compound, case, theory, remark, quadrupole coupling C_Q of ¹⁷O [MHz]
amorphous indium gallium oxide with an atomic In:Ga ratio of 1:5, "O atom (bonded to 1 In and 2 Ga at 1.81 to 2.05 Å), defect-free, quenched sample 4", LAK on r2SCAN geometries, such values missed their lab check; a learned potential made the glass, 5.74